crystal  space group  measured  method  ΔHf [eV per atom]
hexagonal ZnTe  No. 186  ZnTe (F-43m): formation enthalpy = -30 kcal/mol (298 K)  DFT-PBE  -0.46
KFeCl3  Pnma  -  r2SCAN+U+rVV10  -1.67
Ag2GeTe3  No. 36  -  r2SCAN+rVV10  -0.05
Sc2AlSi2  No. 139  -  DFT-PBE  -0.29
Au2AsPO6  No. 8  -  DFT-HSE06  -1.10
LiCr4MoS8  No. 10  -  DFT-r2SCAN  -1.04
Cu3SiS4  Pmn21  -  DFT-PBE  -0.43
CrFeRhGe  No. 216  -  DFT-r2SCAN  -0.14